DFT results

oxygen vacancy (V_O) close to the interface of ZnO(11-20) with amorphous Al2O3, 2.3 Å into the amorphous Al2O3 from interface 2, at a site bonded to 3 Al; HSE06 (remark: one site in one model; one charge is only metastable; not converged with the cell's size; this method missed its lab check; includes rebonding); optical (vertical) defect level for charge 0 → +1, referenced to the valence band edge of ZnO: 1.26 eV; E_rel (q: 0 → +1, after the vertical transition): 1.39 eV; mass-weighted displacement ΔQ between charge states +1 and 0: 4.5 amu^½ Å